When the reaction Zn(C2H5)2(g) → ZnC2H5* + C2H5* (dissociative adsorption; ZnC2H5 goes to the Sb atom and C2H5 to the Ga atom) at two bonded surface atoms (bare Ga and bare Sb) on clean (110)-oriented GaSb surface (1.58 nm² cell) is calculated with r²SCAN+rVV10 (remark: this method missed its lab check on barriers), the E_a from the adsorbed state is 0.09 eV, the E_TS − E(separated reactants) is -0.79 eV, the reverse reaction barrier is 0.55 eV and the overall energy barrier (largest rise from any state to a later one) is 0.09 eV. We ran HSE06 on r²SCAN geometries on a Zn atom (bonded to 4 O; 3.39 Å from the defect) at an O vacancy (charge +2; the missing O was bonded to 4 In; nearest metals In at 2.6 Å, In at 2.7 Å, In at 2.7 Å, In at 2.8 Å and Zn at 3.4 Å) in amorphous In-Zn mixed oxide with a molar In-to-Zn ratio of 1:1 (remark: such values missed their lab check; a learned potential made the glass; includes a lasting rearrangement of the glass) and found that its ⁶⁷Zn NMR quadrupolar coupling parameter C_Q is 18.9 MHz. When adsorbed C2H4 → adsorbed CH2CH + adsorbed H on θ-CuAl2(101) with Al/Cu termination is calculated with harmonic transition-state theory on RPBE//rev-vdW-DF2, the log10(k_1/s⁻¹), forward step, T = 200 °C is 0.4, the log10(k_1/s⁻¹), forward step, T = 300 °C is 2.6, the log10(k_1/s⁻¹), forward step, T = 400 °C is 4.1, the log10 k_b (s⁻¹ per site, unit coverages) at 300 °C is 1.5 and the log10 of the probability of reaction per surface impingement from the gas at 300 °C is -14.9. When the conversion of H2O2 and SiF(OH)2(CH2SiH3) to H2O and SiF(OH)2(OCH2SiH3) in an aqueous medium (undissociated molecules at 1 mol/L in pure water, no explicit solvent) is calculated with LC-ωPBE-D3(BJ)/SMD//B3LYP-D4 (remark: checked against only a few measurements), the Gibbs free energy change for the reaction at 25 °C is -296.1 kJ/mol. When an extra H₂O molecule, whole or dissociated into two OH groups, in amorphous Ga-Zn oxide (Ga:Zn = 1:2) (mean over sites beside voids) is calculated with DD-PBE0 (remark: a learned potential made the glass; not checked against measurements, and a related check on crystals missed), the energy of two hydroxyls relative to the intact molecule is -0.47 eV. We ran DFT (r2SCAN) on Zr at the Σ19 (331)[1-10] symmetric tilt grain boundary in fcc Cu (substituting for Cu 2.3 Å from the boundary plane, one solute atom per 1.11 nm²) (remark: this method missed its lab check) and found that its segregation energy relative to a substitutional site in bulk Cu (negative = favorable segregation) is -0.72 eV. We ran transition-state theory on RPBE with r²SCAN+rVV10's prefactor on a single Ni adatom on Mo(110) under 1.5% of biaxial compression (remark: not checked against measurements) and found that its site-to-site jump frequency per path along the easiest direction at 25 °C is 550000 s⁻¹, its site-to-site jump frequency per path along the easiest direction at 100 °C is 1.1e+07 s⁻¹, its site-to-site jump frequency per path along the easiest direction at 250 °C is 3.3e+08 s⁻¹ and its site-to-site jump frequency per path along the easiest direction at 400 °C is 2.2e+09 s⁻¹. We ran r²SCAN+rVV10 on the reaction N2H4 → NHNH2* + H* (dissociative adsorption) on clean, OH-free siloxane surface of α-quartz SiO2(0001) (1.44 nm² cell) (remark: the saddle covers only part of the step; the saddle may be that of another motion) and found that its ZPE correction to the activation energy relative to the adsorbed state is -0.09 eV and its ΔE_ZPE of the TS, referenced to infinitely separated reactants is 0.01 eV. When COOH* on Ir(211) with C5H5 preadsorbed at 1.6 nm⁻² (1.82 nm² cell) is calculated with optB88-vdW//rev-vdW-DF2 (remark: the same calculation in rev-vdW-DF2 missed its lab check on clean surfaces), the energy of formation from H2O(g), CH4(g) and H2(g) is 0.49 eV. When an extra Pd atom in hydrogenated amorphous silicon nitride (SiN:H) with 20% H (mean over cells' lowest sites) is calculated with HSE06 on r²SCAN geometries (remark: not checked against measurements; the glass is a bond-switching model; the guest binds to a flaw of the glass in some cells), the ε(2+/+) − E_v is 1.22 eV, the ε(+/0) − E_v is 1.88 eV and the ε(0/−) − E_v is 3.60 eV. We ran DFT (r2SCAN) on helium interstitial at the 90-degree C-core basal-plane Shockley partial in carborundum (P6_3mc) (4H polytype, Burgers vector 1/3⟨1-100⟩, line along ⟨11-20⟩, glide plane (0001), core structure: glide set, with the double-period reconstruction, one defect per 12.3 Å of line) (remark: this method missed its lab check in Si) and found that its E_b to the dislocation (E_b > 0 attractive), E_F − E_VBM = 0.48 eV is 0.63 eV and its E_b to the dislocation (E_b > 0 attractive), E_F − E_VBM = 2.4 eV is 0.63 eV. We ran DFT (r2SCAN) on Pca21-phase ZrO2 doped with 6.25% Al and 3.12% Si (cation-site basis) and containing 1.56% compensating O vacancies (O-site basis) (stress-free, one quasi-random Zr29Al2SiO63 cell, uniform polarization reversal with oxygen crossing the cation planes, through Pbcm) (remark: not checked against measurements; the polar phase is strongly distorted) and found that its transition-state energy for polarization switching, relative to the initial polar state is 154.1 meV per formula unit, its end-point energy difference of the switching path (final minus initial) at fixed dopant arrangement is 8.4 meV per formula unit and its half of the polarisation reversal 2P_s along the c-axis is 84.0 μC cm⁻². We ran PBE0-D3(BJ) on r²SCAN+rVV10 geometries on the reaction Si-O + NH3 → Si-NH2 + H-O of one molecule with one Si-O bond in glassy HfSiO4 (at one 1.62 Å bond picked as typical, with the attacked Si bonded to 4 O, and the leaving O to 2 Si at an angle of 133° to the bond) (remark: a learned potential made the glass; the search may have missed a lower form) and found that its calculated zone-centre energy gap of the cell at the product geometry is 6.51 eV. When the reaction Ru(acac)2(CO)2* → Ru(acac)2(CO)* + CO* on Ru(10-11) (acac: acetylacetonate) is calculated with RPBE//rev-vdW-DF2, the forward activation barrier from the adsorbed reactant is 0.06 eV and the transition-state energy referenced to the vapor-phase reactant is -0.16 eV. When SiHCl3* scission to SiHCl2* + Cl* on Si-terminated ZrSi2 (021) (axis convention c < a < b) is calculated with r²SCAN+rVV10//rev-vdW-DF2 (remark: the same calculation in rev-vdW-DF2 missed its lab check; the saddle is mainly another motion than the bond's breaking), the forward activation barrier from the adsorbed reactant is 0.34 eV and the transition-state energy referenced to the vapor-phase reactant is -0.05 eV. We ran r²SCAN on HSE06 geometries on a tungsten-on-hafnium substitution (W_Hf) in hafnium(IV) oxide (Pca2_1) (charge -1, spin 3/2, about C1 symmetry, nucleus: O with 2 Hf at 2.09 to 2.11 Å and 1 W at 2.13 Å, 2.13 Å from the atom with the most spin) (remark: the electron may be partly the host's own; in a test radical the isotropic part was over 25% off the all-electron value) and found that its ¹⁷O A_iso is -2.02 MHz and its anisotropic part b of the ¹⁷O hyperfine interaction (A∥ = a_iso + 2b) is 1.38 MHz. When the reaction Rh(acac)(CO)2* → Rh(acac)(CO)* + CO* on Rh(211) precovered with 7.9 O per nm² (1.78 nm² cell, acac: acetylacetonate) is calculated with r²SCAN+rVV10//rev-vdW-DF2 (remark: the same calculation in rev-vdW-DF2 missed its lab check on clean surfaces' barriers; the slab's lower magnetic state isn't used; it binds differently on the clean surface), the TS energy shift, covered minus clean surface, gas-referenced is 3.18 eV. We ran r²SCAN+rVV10 on a Si dangling bond (backed by three Si, a model of the Pb1 centre) near the interface of SiO2 on Si(001) (model 2) (1.1 Å into the Si from interface 2, total charge 0, reaction: Si• + HF → Si-F + H) (remark: one path at one site in one model; the released atom ends up bonded, not free; an end point may not be fully relaxed; not checked against measurements) and found that its E_TS − E_IS is 1.29 eV. We ran DFT (r2SCAN) on a Zn atom (neighbours O at 1.93, 1.94 and 1.96 Å; H at 1.68 Å; nearest metal Zn at 2.70 Å; 1.68 Å from the defect) at interstitial H (charge -1; as H on metal; nearest metals Zn at 1.7 Å, In at 1.9 Å, Zn at 2.2 Å, In at 2.5 Å and Zn at 2.9 Å) in amorphous In-Zn oxide (In:Zn = 1:3) (remark: not checked against measurements; a learned potential made the glass; usually not the lowest form at this charge; without the cell's charged background, about 0.2 eV higher per unit of positive charge; with the core hole its sign may differ) and found that its Zn 1s binding energy shift without final-state effects, relative to the Zn average in the defect-free film is 0.34 eV and its initial-state ΔBE(Zn 1s) vs. the same atom without the defect is -0.47 eV. We ran HISS on a Si dangling bond (backed by three C) with added O near the interface of nitrided SiO2 on the polar faces of 4H-SiC (0.7 Å into the 4H-SiC from interface 1, the Si face, (0001), of 4H-SiC against nitrided SiO2) (remark: one site in one model; the site was built around H, so may be tight; a lower structure may be missing; the passivant also bonds to other atoms; not checked against measurements) and found that its ΔE_rxn of passivation by atom exchange with molecular O2 (< 0 if exothermic, mid-gap Fermi level in 4H-SiC) is -3.97 eV and its passivation reaction energy (negative if exothermic) from H2O, releasing H2 (Fermi level at mid-gap of 4H-SiC) is -1.21 eV. We ran r²SCAN + transition-state theory on interstitial O in amorphous In-Ga-Zn oxide (In:Ga:Zn = 1:3:2) (mean over sites) (remark: a learned potential made the glass; not checked against measurements; it may sooner change its charge at some sites; a lower hop is often missed) and found that its lg of the lowest-barrier migration-hop rate of the surplus oxide ion in s⁻¹, charge -2, at 100 °C is 0.3, its lg of the lowest-barrier migration-hop rate of the surplus oxide ion in s⁻¹, charge -2, at 250 °C is 3.9 and its lg of the lowest-barrier migration-hop rate of the surplus oxide ion in s⁻¹, charge -2, at 400 °C is 5.9. When an Al atom (in C4H10AlO; bonded to O and C, and to 3 N of the surface) of the adsorbed product of the step AlMe2(OiPr) → AlMe(OiPr)* + Me* on adsorbate-free β-Si3N4(0001) (coverage 0.67 per nm²) is calculated with PBEsol ΔSCF on r²SCAN+rVV10 geometries (remark: not checked against measurements; the surface is metastable, as it has a lower form; the product may have lower forms), the Al 2p3/2 core-electron binding energy shift (ΔCEBE) from Al attached to O and 2 C in gaseous (CH3)2AlOCH(CH3)2 is 0.35 eV. We ran r²SCAN+rVV10 on the etch step (*Si)(*SiH)2Si• + COF2(g) → (*Si)(*SiH)2SiF + COF(g) (the dangling bond taking F from COF2) on Si(110), with one H on each top Si atom (1.25 nm² cell) and found that its zero-point energy correction to the barrier relative to the adsorbed reactant is -0.07 eV, its vibrational zero-point correction to the saddle-point energy relative to the infinitely separated reactants is -0.06 eV, its zero-point energy term in the adsorption energy of the pre-reaction complex is 0.01 eV and its ZPE(separated products) − ZPE(separated reactants) is -0.08 eV. We ran HSE06 on r²SCAN geometries on an O atom (bonded to 2 Ga at 1.79 to 1.82 Å) in amorphous In-Ga oxide (In:Ga = 1:5) (defect-free, quenched sample 4) (remark: such values missed their lab check; a learned potential made the glass) and found that its ¹⁷O NMR quadrupolar coupling parameter C_Q is -6.93 MHz. When W on the Si site at the Σ11 (113)[1-10] symmetric tilt grain boundary in fluorite NiSi2 (most stable site, one solute atom per 0.72 nm²) is calculated with DFT (r2SCAN), the closest W-Si separation at the solute atom is 2.43 Å, the closest W-Ni separation at the solute atom is 2.53 Å, the Bader partial charge of the W impurity atom is 0.63 e, the local magnetic moment of the W solute from Hirshfeld analysis is 0.00 μ_B and the tungsten solute atomic volume from Voronoi analysis is 14.8 Å³. When gaseous nacnac (name: the neutral radical of the N,N'-dimethyl-2,4-pentanediiminato ligand) is calculated with CCSD(T)//ωB97X-D3(BJ), the adiabatic electron affinity is 1.76 eV. When α-PbO2-structured TiO2 with 2 Ga_Ti and 1 W_Ti substitutions in 16 formula units (lowest arrangement found, stress-free) is calculated with DFT (LDA) (remark: the same calculation in r2SCAN+rVV10 missed its lab check; these methods wrongly put other TiO2 phases below rutile; the α-PbO2-type cell's phonons weren't tested), the total energy with respect to the rutile phase is -17.9 meV per formula unit. We ran rev-vdW-DF2 on a parallel bilayer of MgCl2 on PtSe2 in AbC BcA stacking (sites lettered from the bottom, anions in capitals, strained to a common lattice) (remark: not checked against measurements) and found that its dipole potential step (upper vacuum relative to lower vacuum) is 153.5 mV, its wavenumber of the rigid-layer shear mode is 16.9 1/cm and its rigid-layer breathing mode frequency is 34.3 1/cm. When SiH3N(CH3)2 adsorbed on Si-terminated tetragonal MoSi2(112) precovered with 19.4 Mo per nm² (1.24 nm² cell) is calculated with rev-vdW-DF2 (remark: this method missed its lab check on clean surfaces; the surface itself rearranges; the layer rearranges into a lower form than its reference; an adsorbed state may be short-lived; it may split as it lands; it binds differently on the clean surface), the ΔΔE_ads vs. clean surface (positive = weaker binding) is -2.47 eV. We ran PBE0-D3(BJ)/SMD//B3LYP-D4 on the reaction in which HF2⁻, accompanied by NH4⁺, splits the Si–N bond of the silicon nitride model fragment Si(NHSiH3)(NH2)2-NHSiH3 in an aqueous medium (3 further explicit waters, etchant at 1 mol/L, its parts already together, associative path) (remark: this method missed its lab check; probably overstates the barrier, as another protonated group would leave first; ωB97M-V's Si-N barriers are far below those from measured etch rates) and found that its maximum Gibbs energy rise from the reactants or any minimum to a later transition state at 25 °C is 47.8 kJ/mol and its lg(k/s⁻¹) per bond from Eyring theory at 25 °C and c(preassociated etchant) = 1 mol/L is 4.4. When a C atom (bonded to 3 H and Si; one of 3 alike) of intact adsorbed SiMe3(NMe2) on clean anatase TiO2(101) surface (coverage 0.86 per nm²) is calculated with PBEsol ΔSCF on r²SCAN+rVV10 geometries (remark: not checked against measurements), the C 1s binding energy shift vs. C bound to 3 H and Si in gas-phase DMATMS is 0.09 eV. When a substitutional chromium impurity (Cr_C) in diamond (carbon) (charge 0, spin 1, about Td symmetry, nucleus: C with 4 C at 1.54 to 1.56 Å, 2.96 Å from the atom with the most spin, mean of 12 alike) is calculated with hybrid DFT (HSE06), the isotropic HFCC for ¹³C is -0.83 MHz, the ¹³C anisotropic hyperfine parameter b (A∥ = a + 2b) is 0.81 MHz, the net unpaired spin inside the atomic Voronoi polyhedron is -0.001 electrons and the local p-channel spin population (PAW-sphere projection) is -0.002 electrons.